at 0 K, the Pockels tensor run on alpha-NaVO3 finished: largest clamped Pockels coefficient r = 0.00 pm/V, clamped n³r over the permittivity along the field in the best direction = 0.00 pm/V, largest clamped n³r = 0.00 pm/V
r²SCAN run on Tl2La4Ag4Te9 (C2/m, monoclinic) finished: shear modulus = 16 GPa, Young's modulus = 42 GPa
rev-vdW-DF2 run on ScCdBi (P4/nmm, tetragonal) finished: net magnetic moment = 0.00 μB/atom
r²SCAN run on MoBO3 (R-3c, rhombohedral) finished: largest atomic moment = 1.74 μB, magnetisation = 0.00 T, lead of parallel spins over the best other order = -33 meV per magnetic atom
r²SCAN run on U2Mo2C3 (C2/m, monoclinic), wavelength: 633, thickness: 10 finished: least plasma energy over polarisations = 1.76 eV, ratio of the second-greatest to the greatest of the three principal plasma energies = 0.82, reflectance at 633 nm = 53 %, plasmonic quality −ε1/ε2 at 633 nm = 0.00, lightness L* = 76, redness a* = 1
r²SCAN with the gap of G₀W₀@r²SCAN, with independent particles run on Al3Te5 (P2_1, monoclinic), gap: G0W0, wavelength: 248, period: 100, width: 30, height: 150 finished: film's refractive index n at 248 nm = 3.24, film's extinction coefficient k at 248 nm = 1.73
r²SCAN+rVV10 run on Y4Ta20Bi4Sb7O4 (P2/m) finished: net magnetic moment = 0.00 μB/atom
r²SCAN run on Al4Si (R-3m, rhombohedral) finished: spin polarisation of the current, negative for the minority spin = 0.00 %, lowest plasma frequency of any direction = 11.04 eV, highest plasma frequency of any direction = 11.12 eV, resistivity times mean free path = 6.0 10⁻¹⁶ Ω m², resistivity times mean free path, along the best axis = 5.9 10⁻¹⁶ Ω m², resistivity times mean free path, along the worst axis = 6.3 10⁻¹⁶ Ω m²
a photodiode's simulation (drift-diffusion from r²SCAN and HSE06, with an input set by hand) run on KTmO2 (R-3m, rhombohedral), wavelength: 213, thickness: 1200, diameter: 40, bias: 3, gap: HSE06, bands: semilocal, hole mobility: 2.5 (remark: with an input set by hand) finished: photodiode bandwidth = 5.39 GHz, quantum efficiency at 213 nm = 99 %, bandwidth-efficiency product = 5.31 GHz, saturation current density = 1336.0 A/cm²
r²SCAN with the gap of G₀W₀@r²SCAN, with independent particles run on CdZn2TeIBr3 (Imm2, orthorhombic), gap: G0W0, wavelength: 193, period: 100, width: 30, height: 150 finished: film's refractive index n at 193 nm = 2.51, film's extinction coefficient k at 193 nm = 1.01
r²SCAN, of the electrons alone, at long wavelengths run on BaNb2O6 (Amm2) finished: birefringence = 0.115, refractive index = 2.265
r²SCAN+DMFT at 600 K with a fixed double counting run on MnPdCu6 (Fm-3m, cubic), double counting: fixed, bands: r2scan, kelvin: 600 finished: resistivity's change with a tenth of the assumed scattering rate = 26 %, paramagnet's electronic thermal conductivity at 600 K by DMFT = 27.8 W/(m K)